LDA predicts that ordered Ba₀.₅Sr₀.₅Co₂P₄ in P4/mmm, no. 123 (remark: doubtful: it includes the strain energy of another functional's geometry) has a ΔH_mix relative to BaCo₂P₄ (I4/mmm) and SrCo₂P₄ (I4/mmm) of 4.862 meV per atom.